(100)-oriented NdRhO3 surface [Pnma, #62] / r2SCAN+rVV10 (remark: about 1.4 eV less on a face of like energy; 4f levels left out) / semilocal ionisation energy: 4.47 eV / semilocal electron affinity: 3.39 eV
Rb4NaLa2TaO8 [Cmce], (001) surface / r2SCAN+rVV10 / semilocal ionisation energy: 1.11 eV / semilocal electron affinity: -2.18 eV
(101)-oriented Ba2SrBeO4 surface [C2/c, #15] / r2SCAN+rVV10 (remark: about 1.2 eV less on a face of like energy) / semilocal ionisation energy: 3.51 eV / semilocal electron affinity: 0.22 eV
half-Heusler TiCoSb [F-43m], (110) surface / DFT (r2SCAN) / semilocal ionisation energy: 4.57 eV / semilocal electron affinity: 3.37 eV
(010)-oriented LiCuSiS3 surface [Cc, #9], against: water / r2SCAN+rVV10 (remark: a learned potential puts a cut that couldn't be used 0.08 J/m² lower) / semilocal ionisation energy: 5.38 eV / semilocal electron affinity: 3.16 eV
(0001)-oriented Ga3Mo2S7 surface [P-6, #174] / r2SCAN+rVV10 / semilocal ionisation energy: 5.72 eV / semilocal electron affinity: 4.20 eV
Na2Th8(CN2)5N8 [R-3m], (0001) surface / DFT (r2SCAN) / semilocal ionisation energy: 1.89 eV / semilocal electron affinity: -0.29 eV
(001)-oriented ordered W0.5Mo0.5O3 surface [P21/m, #11] / r2SCAN+rVV10 / semilocal ionisation energy: 8.91 eV / semilocal electron affinity: 6.95 eV